pyrochlore yttrium digermanate (space group Fd-3m) by r2SCAN+U → volumetric mass density 5.93 g cm⁻³, formation energy ΔEcp relative to the most competing phases -48 meV atom⁻¹
La1 Pd5 (space group P6/mmm) by r²SCAN → volumetric mass density 10.08 g cm⁻³, formation energy ΔEcp relative to the most competing phases -36 meV atom⁻¹, crystal binding energy relative to isolated atoms 4.67 eV atom⁻¹, total DOS at the Fermi energy 0.99 per eV per atom